DFT results

* ordered BaReRhAs1.5P0.5 (C2), P = 4.5 GPa: DFT (r2SCAN) a-axis length 5.798 Å, lattice parameter b 12.18 Å, cell parameter along the c axis 5.804 Å, density 8.986 g/cm³, average distance from each atom to its closest neighbor 2.562 Å, mean distance d_avg of the 4 nearest atoms from the Re site 2.405 Å
* PbSrTi2O6 (I-42m), at 4 GPa: DFT-PBEsol a-axis length 5.477 Å, cell parameter along the c axis 7.794 Å, density 6.911 g/cm³, average distance from each atom to its closest neighbor 2.082 Å, mean distance d_avg of the 12 nearest atoms from the Pb site 2.746 Å
* PbGeTe6 (P4/mmm): DFT (r2SCAN) a-axis length 6.316 Å, cell parameter along the c axis 6.369 Å, density 6.831 g/cm³, average distance from each atom to its closest neighbor 3.158 Å, minimum first-shell distance around Te 3.158 Å, distance from tellurium to the furthest atom in its first coordination sphere 3.185 Å
* Sc6PAs5 (C2/m): DFT (r2SCAN) a-axis length 6.682 Å, lattice parameter b 11.58 Å, cell parameter along the c axis 6.680 Å, density 4.604 g/cm³, average distance from each atom to its closest neighbor 2.707 Å, cell angle beta (conventional cell) 109.5 °